With DFT (r2SCAN), we obtain for monoclinic Ti₃Se₄ (010) [C2/m, No. 12] (slab thickness = 8.7 Å) a mean distance to the nearest neighbour of 2.482 Å, a distance between the film's outermost nuclei of 7.865 Å and a shortest distance between two atoms of 2.392 Å.